* native cobalt oxide, modelled as wurtzite CoO(0001) with 5.7 bridging OH/nm², reaction [C6H5N]H* + Hf(NMe2)4 → [C6H5N]Hf(NMe2)3* + HNMe2 (Hf(NMe2)4 = tetrakis(dimethylamido)hafnium) at a full inhibitor layer of aniline (bound by aniline + OH* → C6H6N* + H2O; 3.6 per nm²), 1.40 nm² cell, gas at 10 Pa: transition-state theory on HSE06-D3(BJ)//r2SCAN+rVV10 (remark: not checked against measurements; with estimated vibrations) log10 of the rate constant of the reaction from the adsorbed state in s⁻¹ (250 °C) -20.2